Computed values

Compound, Space group, Case, measured, Method, Remark, top zone-centre optical mode [cm-1]
D022 VNi₃, I4/mmm, +0.8% axial strain in the [001] direction, -, CHGNet 0.3.0 (machine-learned potential), without LO-TO splitting, 188
clinosafflorite (cobalt diarsenide), -, -, -, DFT-r2SCAN, without LO-TO splitting, 324
CoAl₄, R3̄m, -, -, DFT-HSE06, "doubtful: the run may have ended in a false, metastable or unconverged electronic or spin state; without LO-TO splitting", 353
Ba₂Bi₃, Immm, -, -, PET-OMat-S (machine-learned potential), without LO-TO splitting, 103
Ru₂Rh₂Co, Immm, -, -, DFT-r2SCAN, without LO-TO splitting, 238
Ca₄TaNbN₆, C2, -, -, PET-OMat-S (machine-learned potential), without LO-TO splitting, 735
Li₂LaGaO₄, I4̄2m, in the Li₂LaAlO₄ lattice, -, DFT-HSE06, without LO-TO splitting, 642
hexagonal diamond elemental tin, -, -1.5% equibiaxial strain in (0001), "Sn (β-Sn, I41/amd): highest zone-centre phonon = 126.6 cm⁻¹ (Γ5 mode, zero-pressure value of fit to pressure data, Raman spectroscopy)", vdW-DF2, without LO-TO splitting, 168
HfCr₂N, P4/nmm, -, -, DFT-HSE06, without LO-TO splitting, 590
LaAuSe₂, Pnnm, -, -, DFT-PBEsol, without LO-TO splitting, 225
TiIr₂Ga, I4/mmm, -, -, PET-OMat-S (machine-learned potential), without LO-TO splitting, 248
Li₂BeGeSe₄, I4̄, in the Li₂BeSiSe₄ lattice, -, DFT-r2SCAN, without LO-TO splitting, 494